Simulation summary

DFT-r2SCAN gives a Zn atom (bonded to 4 O; 3.61 Å from the defect) at interstitial H (charge -1; as H on metal; nearest metals Zn at 1.7 Å, In at 1.9 Å, Ga at 2.9 Å, In at 3.1 Å and Ga at 3.5 Å) in amorphous phase of InGaZnO4 (270 K/ps quench) (remark: not checked against measurements; a learned potential made the glass; usually not the lowest form at this charge; includes a lasting rearrangement of the glass; without the cell's charged background, about 0.2 eV higher per unit of positive charge; with the core hole its sign may differ) an initial-state Zn 1s binding-energy shift (relative to its element's mean in the defect-free film) of 0.69 eV and an initial-state Zn 1s binding-energy shift (relative to the same atom without the defect) of 0.05 eV.